[B3LYP-D4/C-PCM] OH⁻ attack on Si(OH)3-F in water leading to Si–F cleavage, explicit solvation by 2 further H2O, 1 mol dm⁻³ etchant, by an associative mechanism (remark: this method missed its lab check): ΔG at 25 °C from the lower to the upper of the two points defining the ωB97M-V barrier = 58.3 kJ mol⁻¹
[B3LYP-D4/C-PCM] the aqueous cleavage of the Al-N bond of Al(NH2)2(NH3)-NHAl(NH2)2(NH3) (a cluster model of AlN) by F⁻, 3 further explicit waters, etchant at 1 mol/L, a path on which the metal first binds the new group (remark: this method missed its lab check; the metal has fewer neighbors than in many solids, so may react far more easily than its film; the metal may hold too few waters; ωB97M-V's barriers on metals are below measured ones; forms with a further bridge, which can be much lower, were left out): ΔG at 25 °C from the lower to the upper of the two points defining the ωB97M-V barrier = 55.5 kJ mol⁻¹